[r²SCAN] MgCd2S2Se [Cm], neutral Cd vacancy (site 4 of 4), 36-atom cell, from the pure elements: formation energy = 3.9 eV
[SevenNet-0 (machine-learned potential)] NbSnS2Se2 [P-3m1], neutral S-on-Se antisite, 24-atom cell, from the pure elements (remark: doubtful: it includes the strain energy of another functional's geometry): formation energy = -0.3 eV
[GGA-PBEsol] CdZn4SeTe4 [Cm], neutral Te vacancy (site 1 of 4), 30-atom cell, from the pure elements: formation energy = 2.8 eV
[rVV10] TiSnS3Se [Cm], sheet, 1 layer: density of states within about 0.2 eV of the Fermi energy = 0.210 states/eV per atom
[GGA-PBEsol] triclinic chromium rhodium selenide (CrRh₂Se₄) [P1̄, no. 2], neutral v_Se defect (4-fold site), 28-atom cell, chemical potentials of the pure elements: formation energy = 2.2 eV
[HSE06] (100)-oriented tetragonal Ir-Pt compound IrPt surface [P4/nmm, no. 129], d_slab = 8.2 Å: calculated band gap = 0.0 eV
[r²SCAN] orthorhombic Zr-Pt-Pd compound Zr₂PtPd [Pmn2₁, no. 31]: E_form = -1.0 eV/atom
[r²SCAN50] orthorhombic lithium tantalum niobium oxide (Li₂TaNbO₆) [Pmm2, no. 25]: calculated widest gap in the density of states around E_F = 6.769 eV, calculated highest occupied to lowest unoccupied eigenvalue gap = 6.769 eV
[r²SCAN] monoclinic Al₂GaAsSb₂ [Cm, no. 8]: a = 14.07 angstrom, cell parameter along the b axis = 4.246 angstrom, length of lattice vector c = 5.994 angstrom
[GGA-PBEsol] SiGe2N4 [P21/m], (010) surface, 7.6 Å film: electron affinity χ = 5.0 eV
[HISS+SOC] BaCo2N2 [I4/mcm]: calculated band gap = 0.0 eV
[EAM (force field)] monoclinic Fe-Pt-Pd compound Fe₅Pt₅Pd₂ [C2/m, no. 12] (remark: without LO-TO splitting): maximum zone-center phonon frequency (no LO-TO splitting) = 247 1/cm
[vdW-DF3-opt2] monoclinic Ga₄AlBN₄BiSb [Cm, no. 8] (remark: doubtful: it includes the strain energy of another functional's geometry): alloy formation enthalpy from the Cm parent compounds Ga₄AlBN₄Sb₂ and Ga₄AlBN₄Bi₂ = 19.46 meV atom⁻¹
[r²SCAN] rock-salt TaC, Pt_Ta defect, substituted fraction x = 1/16: substitution energy = 5.6 eV
[optB86b-vdW] MoCu [P4/mmm], (110) surface, 5.4 Å film: density of states within about 0.2 eV of the Fermi energy = 1.481 states/eV per atom
[optB88-vdW] orthorhombic tungsten molybdenum telluride (WMoTe₄) [Pmn2₁, no. 31]: calculated band gap = 0.0 eV
[r²SCAN] Au8Zn2Sn [C2/m], (100) surface, 7.1 Å film: density of states within about 0.2 eV of the Fermi energy = 0.274 states/eV per atom
[HSE06+D3(BJ)] trigonal iridium nickel selenide (IrNi₃Se₈) [P3̄m1, no. 164], freestanding sheet, 3 monolayers: E_vac − E_F = 5.4 eV
[r²SCAN+SOC] BaAu2AgGa [I-4m2]: density of states within about 0.4 eV of the Fermi energy = 0.406 states/eV per atom
[GGA-PBEsol] ZrNiSi [P4/nmm], (001) surface, 19.0 Å film: calculated band gap = 0.0 eV
[HSE06] (001)-oriented orthorhombic Sc-Ru-Sn compound Sc₆Ru₅Sn surface [Immm, no. 71], d_slab = 6.8 Å: density of states within about 0.2 eV of the Fermi energy = 0.698 states/eV per atom
[r²SCAN-L] trigonal MoNb₂CN₂ [P3m1, no. 156]: density of states within about 0.4 eV of the Fermi energy = 0.217 states/eV per atom
[r²SCAN] cubic calcium tungsten fluoride (CaWF₆) [Fm3̄m, no. 225]: E_form = -3.1 eV/atom
[vdW-DF2] tetragonal Ba-Sr-Pd-Sn compound Ba₂SrPd₄Sn₃ [P4̄m2, no. 115]: density of states within about 0.4 eV of the Fermi energy = 0.618 states/eV per atom